Simulation summary

According to BEEF-vdW, FeRu₃Co₂Ni₂ in #42 (remark: doubtful: it includes the strain energy of another functional's geometry) has an energy relative to the composition-weighted average of Ru₂CoNi and Fe₂CoNi in their Pmmm forms of 16.59 meV atom⁻¹.